formula; symmetry; case; theory; remark; generalised configuration coordinate offset ΔQ between the -2 and -3 charge states [amu^½ Å]; maximum atomic displacement between charge states -2 and -3 [Å]
monoclinic HfO2; P21/c; Sn on Hf's site next to interstitial H, net spin 1 μB at charge -2 and 0 μB at charge -3; HISS; "one charge is never the lowest (negative U); the pair isn't bound at some charges"; 3.10; 0.39